Relaxed structures from a DFT study of W substituting for Al at the coincidence interface of Al-terminated θ-CuAl2(001) with Ta-terminated WC-type TaN(0001)

They can include metastable forms and reference structures, such as a clean host or a free molecule. Learned potentials proposed many of the starting structures, and made any amorphous part.

A slab (Al61Cu31N45Ta60W, net moment 1.1 μB), relaxed in r2SCAN with the first 48 atoms held:
198
Lattice="6.0007 6.0007 0 -12.0015 6.0007 0 0 0 35.52" pbc="T T F"
N 1.68 2.054 13.746
N -9.531 5.256 13.701
N -1.928 5.659 13.749
N 5.671 6.046 13.747
N -4.745 6.469 13.737
N -7.523 7.259 13.728
N -5.535 9.249 13.729
N -1.137 2.862 13.8
N -3.934 3.651 13.75
N 3.668 4.057 13.757
N -6.737 4.447 13.77
N 0.883 4.844 13.791
N 2.879 6.842 13.792
N 0.071 7.654 13.776
N -2.721 8.462 13.771
Ta -2.366 4.076 15.233
Ta -5.137 4.861 15.187
Ta -7.973 5.676 15.172
Ta -0.339 6.023 15.22
Ta -10.721 6.429 15.155
Ta -3.154 6.846 15.186
Ta 1.687 8.048 15.224
Ta -8.712 8.436 15.191
Ta -3.969 9.682 15.174
Ta -6.727 10.421 15.196
Ta -1.525 1.22 15.271
Ta 0.488 3.234 15.269
Ta 2.478 5.23 15.32
Ta -5.948 7.657 15.251
Ta -1.124 8.832 15.311
Cu -6.841 4.748 17.242
Cu -3.059 8.53 17.239
Cu -9.945 7.494 17.337
Cu -5.804 11.642 17.342
Cu -2.603 2.602 17.419
Cu -0.912 4.29 17.423
Al -4.739 3.614 17.632
Al -9.335 5.018 17.601
Al -1.927 6.425 17.613
Al -4.758 6.456 17.589
Al 0.818 6.852 17.598
Al -8.035 9.699 17.561
Al -7.471 7.071 17.698
Al -5.394 9.16 17.7
Al -0.283 1.967 17.804
Al 1.44 4.119 17.8
Al 3.557 6.237 17.795
Al -1.16 8.836 18.72
W 2.813 6.909 4.566
Ta -1.529 1.253 6.503
Ta 0.464 3.259 6.502
Ta -2.328 4.035 6.498
Ta -5.131 4.87 6.5
Ta 2.47 5.252 6.503
Ta -7.933 5.655 6.501
Ta -0.311 6.053 6.499
Ta -10.722 6.449 6.499
Ta -3.119 6.843 6.506
Ta -5.933 7.664 6.496
Ta 1.661 8.063 6.516
Ta -8.726 8.444 6.5
Ta -1.146 8.855 6.501
Ta -3.941 9.656 6.496
Ta -6.749 10.472 6.496
N 1.668 2.055 7.975
N -1.136 2.882 7.999
N -3.923 3.683 7.998
N 3.691 4.041 7.994
N -6.734 4.456 7.974
N 0.841 4.859 8
N -9.532 5.254 7.972
N -1.933 5.657 7.962
N 5.683 6.032 7.993
N -4.733 6.456 7.974
N 2.866 6.858 7.993
N -7.532 7.255 7.973
N 0.04 7.646 8
N -2.732 8.456 7.974
N -5.531 9.254 7.966
Ta -1.529 1.253 9.416
Ta 0.47 3.254 9.415
Ta -2.327 4.054 9.411
Ta -5.126 4.849 9.405
Ta 2.471 5.252 9.417
Ta -7.926 5.649 9.397
Ta -0.33 6.051 9.413
Ta -10.729 6.451 9.4
Ta -3.127 6.851 9.403
Ta -5.926 7.649 9.396
Ta 1.671 8.053 9.419
Ta -8.728 8.452 9.403
Ta -1.125 8.848 9.409
Ta -3.926 9.649 9.395
Ta -6.725 10.449 9.403
N -9.53 5.252 10.847
N 1.668 2.057 10.862
N -1.131 2.854 10.88
N -3.931 3.653 10.872
N 3.667 4.056 10.866
N -6.731 4.45 10.863
N 0.87 4.854 10.882
N -1.929 5.654 10.87
N 5.666 6.056 10.862
N -4.731 6.455 10.857
N 2.87 6.853 10.88
N -7.529 7.254 10.852
N 0.068 7.654 10.877
N -2.727 8.454 10.861
N -5.531 9.253 10.852
Ta -1.528 1.252 12.335
Ta 0.471 3.251 12.335
Ta -2.327 4.05 12.324
Ta -5.129 4.849 12.31
Ta 2.473 5.251 12.337
Ta -7.926 5.648 12.295
Ta -0.325 6.051 12.328
Ta -10.731 6.454 12.293
Ta -3.126 6.852 12.309
Ta -5.928 7.652 12.302
Ta 1.672 8.048 12.327
Ta -8.729 8.454 12.304
Ta -1.126 8.851 12.332
Ta -3.925 9.65 12.295
Ta -6.73 10.452 12.305
Cu -3.78 1.98 19.347
Cu -9.14 8.394 19.308
Cu -6.732 10.842 19.3
Cu -0.335 5.453 19.368
Cu -6.315 5.254 19.459
Cu -3.55 7.988 19.458
Al -2.279 3.939 19.872
Al -10.622 6.295 19.873
Al -1.508 1.149 20.369
Al 0.524 3.179 20.387
Al -5.463 9.152 20.632
Al -2.679 10.328 20.617
Al -5.527 3.139 20.74
Al 3.379 4.295 20.674
Al -4.245 5.957 20.704
Al 1.53 6.126 20.732
Al -7.389 7.197 20.657
Al -1.476 7.209 20.775
Cu -9.525 8.074 21.615
Cu -6.429 11.226 21.623
Cu -3.457 2.2 21.718
Cu -0.555 5.136 21.75
Cu -6.507 5.169 21.843
Cu -3.511 8.173 21.858
Al 0.415 1.273 22.75
Al -7.45 9.13 22.808
Al -4.378 4.249 22.888
Al 1.516 4.178 22.877
Al 3.456 6.148 22.882
Al -1.467 3.167 22.952
Al -8.595 6.057 22.951
Al -5.537 7.215 23.023
Al 0.444 7.171 23.009
Al -1.498 9.108 22.992
Al -2.53 6.16 23.06
Al -4.509 10.15 23.077
Cu -9.496 8.161 24.032
Cu -6.54 11.252 24.03
Cu -3.531 2.228 24.108
Cu -6.377 5.075 24.235
Cu -0.488 5.187 24.262
Cu -3.544 8.165 24.375
Cu -6.031 8.963 24.885
Al -10.546 6.237 25.093
Al -1.459 1.2 25.239
Al 0.568 3.098 25.174
Al 3.594 4.089 25.235
Al -8.558 4.287 25.287
Al 1.647 5.961 25.312
Al -7.643 7.013 25.306
Al -0.155 8.466 25.429
Cu -1.929 3.684 25.571
Al -4.244 4.386 25.606
Al -2.294 6.377 25.743
Al -5.038 6.958 26.046
Cu -3.64 2.036 26.453
Cu -6.318 11.151 26.53
Cu -6.441 4.943 26.634
Cu -9.407 7.91 26.764
Cu -4.415 9.341 26.756
Al -0.448 4.835 27.152
Al -6.946 8.923 27.339
Al 0.164 1.8 27.511
Al 2.115 4.129 27.478
Al -10.162 5.641 27.667
Al 3.906 6.262 27.725
Al -1.043 7.377 27.915
Al -2.211 9.829 27.959
Al -5.087 3.255 28.102
Al 1.367 6.557 28.138
Al -2.207 3.029 28.167
Al -7.728 6.547 28.158
Al -3.588 7.517 28.239
Al -5.35 5.739 28.839
